First-principles data

crystal; symmetry; functional; result; experiment
Na3HoSc2Se6 (sodium holmium scandium selenide); No. 12; r2SCAN shifted to the HSE06 gap; "refractive index at 589 nm (perpendicular to the ab plane) 2.46; refractive index at 589 nm (along b) 2.71; refractive index at 589 nm (along a) 2.71"; -
KPSe2S; No. 71; r2SCAN+rVV10 shifted to the HSE06 gap; "refractive index at 589 nm (along a) 2.73; refractive index at 589 nm (along b) 2.18; refractive index at 589 nm (along c) 2.47"; -
Ba2CdSbP; No. 11; r2SCAN+rVV10 shifted to the HSE06 gap; "refractive index at 589 nm (at 52° from c) 3.60; refractive index at 589 nm (at 37° from a) 3.79; refractive index at 589 nm (along b) 4.29"; -
Zn4SiS6; Cc; r2SCAN shifted to the HSE06 gap; "refractive index at 589 nm (along b) 2.44; refractive index at 589 nm (at 17° from c) 2.44; refractive index at 589 nm (at 37° from a) 2.45"; -
K4UO2(PO4)2; No. 137; r2SCAN shifted to the HSE06 gap; "refractive index at 589 nm (across c) 1.63; refractive index at 589 nm (along c) 1.67"; -
HgFeBrF4; No. 12; r2SCAN+U+rVV10 shifted to the HSE06 gap; "refractive index at 589 nm (along b) 1.70; refractive index at 589 nm (at 4° from a) 1.76; refractive index at 589 nm (nearly perpendicular to the ab plane) 1.96"; -
Rb3PbMn2F9; P-3m1; r2SCAN+U shifted to the HSE06 gap; "refractive index at 589 nm (across c) 1.58; refractive index at 589 nm (along c) 1.59"; -
MgV2(PO4)2; No. 15; r2SCAN+U shifted to the HSE06 gap; "refractive index at 589 nm (at 11° from a) 1.74; refractive index at 589 nm (along b) 1.75; refractive index at 589 nm (at 38° from c) 1.75"; -
KSnH (potassium tin hydride); No. 11; r2SCAN+rVV10 shifted to the HSE06 gap; "refractive index at 589 nm (at 5° from a) 2.46; refractive index at 589 nm (nearly perpendicular to the ab plane) 3.08; refractive index at 589 nm (along b) 4.49"; -
antimony(III) sulfide; No. 166; r2SCAN+rVV10 shifted to the HSE06 gap; "refractive index at 589 nm (across c) 5.70; refractive index at 589 nm (along c) 4.13"; "Sb2S3 (Pnma): refractive index 3.308 (at 1550 nm, crystalline state, ellipsometry); Sb2S3 (amorphous): refractive index 3.148 (at 633 nm, ellipsometry)"
CsK2ZrCl8 (cesium potassium zirconium chloride); No. 10; r2SCAN+rVV10 shifted to the HSE06 gap; "refractive index at 589 nm (along a) 0.70; refractive index at 589 nm (along b) 1.77; refractive index at 589 nm (perpendicular to the ab plane) 1.77"; -
Sr2AcBiO6 (strontium actinium bismuth oxide); No. 14; r2SCAN shifted to the HSE06 gap; "refractive index at 589 nm (nearly perpendicular to the ab plane) 2.02; refractive index at 589 nm (at 4° from a) 2.05; refractive index at 589 nm (along b) 2.06"; -
NaBiPd2F8 (sodium bismuth palladium fluoride); No. 97; r2SCAN shifted to the HSE06 gap; "refractive index at 589 nm (across c) 1.74; refractive index at 589 nm (along c) 1.83"; -
PbMgS2 (lead magnesium sulfide); No. 166; r2SCAN shifted to the HSE06 gap+SOC; "refractive index at 589 nm (across c) 3.27; refractive index at 589 nm (along c) 3.62"; -
C6H2PO2F5; No. 4; r2SCAN+rVV10 shifted to the HSE06 gap; "refractive index at 589 nm (at 31° from c) 1.54; refractive index at 589 nm (along b) 1.73; refractive index at 589 nm (at 34° from a) 1.80"; -
Rb2Co3F8 (rubidium cobalt fluoride); No. 12; r2SCAN+U shifted to the HSE06 gap; "refractive index at 589 nm (at 8° from a) 1.45; refractive index at 589 nm (nearly perpendicular to the ab plane) 1.46; refractive index at 589 nm (along b) 1.47"; -
wurtzite beryllium telluride; -; r2SCAN shifted to the HSE06 gap; "refractive index at 589 nm (across c) 2.73; refractive index at 589 nm (along c) 2.77"; BeTe (F-43m): refractive index 2.65 (at 589 nm)
BaF3 (barium fluoride); No. 11; r2SCAN shifted to the HSE06 gap; "refractive index at 589 nm (along b) 1.53; refractive index at 589 nm (at 31° from c) 1.54; refractive index at 589 nm (at 36° from a) 2.22"; -
KTlF4 (potassium thallium fluoride); No. 144; r2SCAN shifted to the HSE06 gap; "refractive index at 589 nm (across c) 1.60; refractive index at 589 nm (along c) 1.57"; -
K6Ti2OS6; No. 14; r2SCAN+rVV10 shifted to the HSE06 gap; "refractive index at 589 nm (along b) 1.99; refractive index at 589 nm (at 14° from a) 2.00; refractive index at 589 nm (at 29° from c) 2.07"; -
MgZnSn2As4; I-4; r2SCAN+rVV10 shifted to the HSE06 gap; "refractive index at 589 nm (across c) 4.05; refractive index at 589 nm (along c) 4.08"; -
Ba3CdGe2O8; No. 164; r2SCAN shifted to the HSE06 gap; "refractive index at 589 nm (across c) 1.86; refractive index at 589 nm (along c) 1.93"; -
C30H28Cu2N6O12; No. 2; r2SCAN+rVV10 shifted to the HSE06 gap; "refractive index at 589 nm (at 45° from c) 1.69; refractive index at 589 nm (at 52° from a) 1.82; refractive index at 589 nm (at 42° from b) 1.90"; -
C12H14N4S2; P-1; r2SCAN+rVV10 shifted to the HSE06 gap; "refractive index at 589 nm (at 29° from b) 1.57; refractive index at 589 nm (at 38° from a) 1.88; refractive index at 589 nm (at 13° from c) 2.04"; -
CsRb2Sb2Cl9; No. 164; r2SCAN+rVV10 shifted to the HSE06 gap; "refractive index at 589 nm (across c) 2.13; refractive index at 589 nm (along c) 2.12"; -
Cs2PuO2Br4; No. 14; r2SCAN+rVV10 shifted to the HSE06 gap; "refractive index at 589 nm (at 12° from a) 1.91; refractive index at 589 nm (along b) 2.03; refractive index at 589 nm (at 26° from c) 2.08"; -
CsBi2CuS4; Cmc21; r2SCAN+rVV10 shifted to the HSE06 gap; "refractive index at 589 nm (along a) 3.73; refractive index at 589 nm (along b) 3.76; refractive index at 589 nm (along c) 4.55"; -
Hf15SiO32; No. 1; r2SCAN shifted to the HSE06 gap; "refractive index at 589 nm (at 39° from b) 2.04; refractive index at 589 nm (at 42° from a) 2.09; refractive index at 589 nm (nearly perpendicular to the ab plane) 2.10"; -
CaBe2As2 (calcium beryllium arsenide); No. 164; r2SCAN shifted to the HSE06 gap; "refractive index at 589 nm (across c) 3.25; refractive index at 589 nm (along c) 3.50"; -
lanthanum orthoferrite; No. 99; r2SCAN+U shifted to the HSE06 gap; "refractive index at 589 nm (across c) 2.35; refractive index at 589 nm (along c) 2.34"; -
ScSe2 (scandium selenide); No. 12; r2SCAN shifted to the HSE06 gap; "refractive index at 589 nm (along b) 3.15; refractive index at 589 nm (at 33° from c) 3.27; refractive index at 589 nm (at 28° from a) 4.06"; -
Tl2PbOsO6 (thallium lead osmium oxide); No. 148; r2SCAN shifted to the HSE06 gap; "refractive index at 589 nm (across c) 2.52; refractive index at 589 nm (along c) 2.56"; -